- gaseous SeMe, name: methylselenium: ωB97X-D3(BJ) internuclear separation R(Se–C) 1.932 Å
- gaseous Se(CF3)2: PBE0-D3(BJ) R(Se-C), central atom-ligand 1.967 Å, IAO atomic charge at the Se center 0.15 e, q(Se) of the central atom from Bader analysis 0.34 e
- gaseous SeMe(SH): PBE0-D3(BJ) R(Se-C), central atom-ligand 1.945 Å, R(Se-S), central atom-ligand 2.184 Å, IAO atomic charge at the Se center 0.13 e, q(Se) of the central atom from Bader analysis 0.22 e
- gaseous SeMeCl, name: chloro(methyl)selenium: ωB97X-D3(BJ) internuclear separation R(Se–C) 1.930 Å, internuclear separation R(Se–Cl) 2.159 Å, ∠C–Se–Cl 97 deg
- gaseous SeMe(NEt2): PBE0-D3(BJ) R(Se-C), central atom-ligand 1.951 Å, R(Se-N), central atom-ligand 1.847 Å, IAO atomic charge at the Se center 0.29 e, q(Se) of the central atom from Bader analysis 0.45 e
- gaseous SeMe2⁺, doublet, cation of: dimethylselenium: ωB97X-D3(BJ) distance from the selenium centre to a ligand carbon atom 1.914 Å, angle between two Se–C bonds 100 deg
- gaseous SeMe(SiH3)⁺, doublet, cation of: methyl(silyl)selenium: ωB97X-D3(BJ) internuclear separation R(Se–C) 1.927 Å, internuclear separation R(Se–Si) 2.368 Å, ∠C–Se–Si 98 deg
- gaseous SeMe(NiPr2): PBE0-D3(BJ) R(Se-C), central atom-ligand 1.942 Å, R(Se-N), central atom-ligand 1.840 Å, IAO atomic charge at the Se center 0.28 e, q(Se) of the central atom from Bader analysis 0.45 e
- gaseous SeMeF: PBE0-D3(BJ) R(Se-C), central atom-ligand 1.920 Å, R(Se-F), central atom-ligand 1.761 Å, IAO atomic charge at the Se center 0.54 e, q(Se) of the central atom from Bader analysis 0.68 e